Calculated properties

Compound & Theory & Remark & Thermochemical threshold at 0 K [eV] \\
\hline
gas-phase ion-pair formation e⁻ + InMe(OiPr) → In(OiPr)⁺ + CH3⁻ + e⁻ & PBE0-D3(BJ)//ωB97X-D3(BJ) & not checked against measurements & 8.81 \\
gas-phase dissociative ionization e⁻ + Zn(iBu) → Zn⁺ + iBu + 2 e⁻ & PBE0-D3(BJ)//ωB97X-D3(BJ) & not checked against measurements & 9.86 \\